Computed values

compound, theory, remark, Δ_rE for separately adsorbed species [eV]
CHCN(ads) → CH(ads) + CN(ads) on Co(0001), rev-vdW-DF2, not checked against measurements, -0.37